First-principles data

Compound  System  Theory  Remark  Result
a-In-Zn-O (cation ratio In:Zn = 1:5)  O atom (bonded to 2 In and 2 Zn at 1.91 to 2.20 Å), pristine structure from quench run 4  r²SCAN  such values missed their lab check; a learned potential made the glass; the sign means little, as η is near 1  ¹⁷O QCC (C_Q) 1.20 MHz; η_Q 0.98
a-In-Zn-O (cation ratio In:Zn = 2:1)  O atom (bonded to 3 In and 1 Zn; 3.20 Å from the defect) at an O vacancy holding two H (charge 0; as two H on metals; the missing O was bonded to 4 In; nearest metals In at 1.9 Å, In at 2.1 Å, In at 2.4 Å, In at 2.6 Å and In at 3.4 Å)  r²SCAN  such values missed their lab check; a learned potential made the glass  ¹⁷O QCC (C_Q) 2.36 MHz; η_Q 0.24
amorphous-phase Ga₂O₃  O atom (bonded to 3 Ga at 1.78 to 1.93 Å), pristine structure from quench run 6  HSE06 on r2SCAN geometries  such values missed their lab check; a learned potential made the glass  ¹⁷O QCC (C_Q) 5.84 MHz
amorphous In-Ga-Zn-O (In:Ga:Zn = 1:2:1)  O atom (bonded to 2 Ga and 1 Zn; 2.55 Å from the defect) at an O vacancy holding two H (charge 0; as two H on metals; the missing O was bonded to 2 Ga and 1 Zn; nearest metals Zn at 1.7 Å, Ga at 1.9 Å, Ga at 2.1 Å, Ga at 3.1 Å and Zn at 3.3 Å)  r²SCAN  such values missed their lab check; a learned potential made the glass  ¹⁷O QCC (C_Q) 6.08 MHz; η_Q 0.30
a-In-Ga-O (cation ratio In:Ga = 1:5)  O atom (bonded to 4 Ga; to 3 Ga without the defect; 3.78 Å from the defect) at an O vacancy (charge +2; the missing O was bonded to 3 Ga; nearest metals Ga at 2.0 Å, Ga at 2.0 Å, Ga at 2.3 Å, Ga at 2.8 Å and Ga at 3.0 Å)  HSE06 on r2SCAN geometries  such values missed their lab check; a learned potential made the glass  ¹⁷O QCC (C_Q) 4.38 MHz
amorphous InGaZnO4 (cooled at 270 K/ps)  O atom (of a hydroxyl; neighbours Zn at 2.04 Å (which has 4 O), In at 2.15 Å (5 O), In at 2.28 Å (4 O); H at 1.005 Å; 1.01 Å from the defect) at interstitial H (charge -1; as a hydroxyl; nearest metals In at 2.4 Å, In at 2.6 Å, Zn at 2.6 Å, Zn at 2.8 Å and Ga at 2.9 Å)  HSE06 on r2SCAN geometries  such values missed their lab check; a learned potential made the glass; it may ionize in a larger cell; metals trap two of the electrons, and in HSE06 such forms are almost never as stable as charge +1; includes a lasting rearrangement of the glass; the sign means little, as η is near 1  ¹⁷O QCC (C_Q) 3.92 MHz; η_Q 0.96
amorphous In-Ga-Zn-O (In:Ga:Zn = 2:1:2)  O atom (bonded to 1 In, 1 Ga and 1 Zn; to 2 In, 1 Ga and 1 Zn without the defect; 2.38 Å from the defect) at an O vacancy (charge +2; the missing O was bonded to 2 In and 1 Zn; nearest metals In at 2.3 Å, Zn at 2.6 Å, Zn at 2.8 Å, In at 2.9 Å and Zn at 3.2 Å)  LAK on r2SCAN geometries  such values missed their lab check; a learned potential made the glass  ¹⁷O QCC (C_Q) 3.94 MHz
amorphous In-Ga-Zn-O (In:Ga:Zn = 10:1:1)  O atom (bonded to 3 In and 1 Ga at 1.87 to 2.56 Å), pristine structure from quench run 6  HSE06 on r2SCAN geometries  such values missed their lab check; a learned potential made the glass  ¹⁷O QCC (C_Q) 3.57 MHz
amorphous In-Ga-Zn-O (In:Ga:Zn = 2:1:3)  O atom (bonded to 2 In and 2 Zn; 3.36 Å from the defect) at an O vacancy (charge +2; the missing O was bonded to 3 In and 1 Zn; nearest metals In at 2.2 Å, Zn at 2.4 Å, In at 2.4 Å, In at 2.5 Å and Zn at 2.8 Å)  LAK on r2SCAN geometries  such values missed their lab check; a learned potential made the glass  ¹⁷O QCC (C_Q) -2.00 MHz
amorphous In-Zn oxide (In:Zn = 1:2)  O atom (bonded to 2 In and 2 Zn; 2.89 Å from the defect) at interstitial H (charge -1; as H on metal; nearest metals Zn at 1.8 Å, In at 2.0 Å, In at 2.1 Å, Zn at 2.9 Å and Zn at 2.9 Å)  LAK on r2SCAN geometries  such values missed their lab check; a learned potential made the glass; usually not the lowest form at this charge; includes a lasting rearrangement of the glass  ¹⁷O QCC (C_Q) -0.95 MHz
a-In-Ga-O (cation ratio In:Ga = 1:2)  O atom (bonded to 1 In and 2 Ga; 2.83 Å from the defect) at an O vacancy holding two H (charge 0; as two H on metals; the missing O was bonded to 2 Ga; nearest metals Ga at 1.7 Å, Ga at 1.9 Å, Ga at 2.6 Å, In at 3.4 Å and In at 3.5 Å)  HSE06 on r2SCAN geometries  such values missed their lab check; a learned potential made the glass; includes a lasting rearrangement of the glass  ¹⁷O QCC (C_Q) 5.23 MHz
amorphous In-Ga oxide (In:Ga = 1:1)  O atom (bonded to 3 Ga; 2.60 Å from the defect) at interstitial H (charge -1; as a hydroxyl; nearest metals In at 2.4 Å, Ga at 2.4 Å, Ga at 2.5 Å, Ga at 2.8 Å and Ga at 3.1 Å)  r²SCAN  such values missed their lab check; a learned potential made the glass; it may ionize in a larger cell; metals trap two of the electrons, and in HSE06 such forms are almost never as stable as charge +1  ¹⁷O QCC (C_Q) 6.05 MHz; η_Q 0.75